Ga4AlP5 (R3m), (11-20) surface, 7.6 Å film; DFT-LDA; surface energy: 1.00 J/m2